Formula; Space group; Functional; Plasma frequency [eV]; Rms Fermi velocity [×10⁵ m/s]; Resistivity times mean free path [×10⁻¹⁶ Ω m²]; Lowest plasma frequency [eV]; Highest plasma frequency [eV]; Resistivity times mean free path along best axis [×10⁻¹⁶ Ω m²]
Au4Sn3Bi; Cmmm, no. 65; DFT (r2SCAN); 8.50; 12.1; 8.69; 8.38; 8.60; 8.34
Zr4ZnGeC2; P-6m2, no. 187; DFT (r2SCAN); 3.43; 3.87; 19.3; 1.21; 4.11; 13.9